compound & symmetry & case & theory & remark & result \\
\hline
tetradymite (Bi14Te13S8) & R-3 & at 300 K & r²SCAN+rVV10 & - & median v$_{g}$ of heat-carrying phonons along the κ$_{max}$ direction 1.4 km s⁻¹; median lifetime of heat-carrying phonons along the direction of highest thermal conductivity 34 ps \\
Sm3BeCrS7 & P63 & - & DFT-r2SCAN & - & maximum phonon frequency 550 cm⁻¹; highest Γ-point LO phonon wavenumber 540 cm⁻¹; average phonon frequency ⟨ω⟩ 227 cm⁻¹; Debye temperature from the first moment of the phonon density of states 435 K; widest phononic band gap 144 cm⁻¹; zero-point energy correction 42.2 meV/atom \\
orthorhombic Cu$_{2}$CdSiSe$_{4}$ & Pmn2$_{1}$ & free carriers (electrons) & r²SCAN+SOC & The undoped crystal's own electrons and holes change the coefficient by 10 μV/K or more up to 10¹⁸ per cm³ at 900 K, and the second set's often at heavier doping and lower temperature too. Those values hang on the gap, and on giving electrons and holes the same relaxation time. r2SCAN usually makes a gap too narrow. HSE06 gives these bands a gap of 1.53 eV & maximum PF/τ at 900 K with a Seebeck coefficient of at least 100 μV/K in magnitude 6.7 ×10¹⁰ W/(m K² s) \\
cubic zinc telluride ZnTe & F-43m & valence-band holes & HSE06+SOC & - & peak τ-scaled power factor σS²/τ at room temperature 5.6 ×10¹⁰ W/(m K² s); peak τ-scaled power factor σS²/τ at 600 K 16 ×10¹⁰ W/(m K² s); peak τ-scaled power factor σS²/τ at 900 K 31 ×10¹⁰ W/(m K² s) \\
tetragonal niobium arsenide NbAs & I4$_{1}$md & valence-band holes & HSE06+SOC & - & thermopower at 600 K for a doping level of 1e+18 cm⁻³ 0 μV K⁻¹; thermopower at 600 K for a doping level of 1e+19 cm⁻³ 5 μV K⁻¹; thermopower at 600 K for a doping level of 1e+20 cm⁻³ 50 μV K⁻¹; thermopower at 600 K for a doping level of 1e+21 cm⁻³ 56 μV K⁻¹ \\
cubic tungsten nitride WN$_{2}$ & Fd-3m & - & r²SCAN+SOC & The undoped crystal's own electrons and holes change the coefficient by 10 μV/K or more up to 10¹⁸ per cm³ at 900 K, and the second set's often at heavier doping and lower temperature too. Those values hang on the gap, and on giving electrons and holes the same relaxation time. r2SCAN usually makes a gap too narrow. HSE06 gives these bands a gap of 1.36 eV & intrinsic S at 600 K -197 μV K⁻¹; intrinsic S at 900 K -138 μV K⁻¹ \\
cubic bismuth manganese sulfide Bi$_{2}$MnS$_{4}$ & Fd-3m & - & r²SCAN+rVV10 & - & Bi RMS displacement per axis at 298 K 0.127 Å; Mn RMS displacement per axis at 298 K 0.114 Å; S RMS displacement per axis at 298 K 0.114 Å \\
tetragonal SrGe$_{2}$P$_{2}$ & P4$_{2}$mc & for T = 600 K & DFT-r2SCAN & - & heat-carrier mean free path (median) 15 nm; median speed of heat-carrying phonons 2.7 km s⁻¹; thermal-conductivity-weighted median phonon lifetime 4.0 ps \\
rhombohedral silver tantalum fluoride Ag$_{6}$TaF$_{12}$ & R-3 & - & DFT-r2SCAN & - & percent expansion of the a axis for 1% volume expansion 0.28; relative change in cell parameter c (%) for a relative volume change of 1% 0.43 \\
monoclinic ScB$_{3}$O$_{6}$ & C2 & valence-band holes & HSE06+SOC & - & thermopower at room temperature for a doping level of 1e+18 cm⁻³ 603 μV K⁻¹; thermopower at room temperature for a doping level of 1e+19 cm⁻³ 405 μV K⁻¹; thermopower at room temperature for a doping level of 1e+20 cm⁻³ 215 μV K⁻¹; thermopower at room temperature for a doping level of 1e+21 cm⁻³ 68 μV K⁻¹ \\
defect chalcopyrite CdIn2Te4 & I-4 & Te 3d5/2 core level & DFT-HSE06 & - & core-electron binding energy (CEBE) measured from the VB top 568.93 eV \\
CuPt-ordered InGaP$_{2}$ & R3m & for T = 600 K & DFT-r2SCAN & - & heat-carrier mean free path (median) 130 nm; median speed of heat-carrying phonons 2.6 km s⁻¹; thermal-conductivity-weighted median phonon lifetime 53 ps \\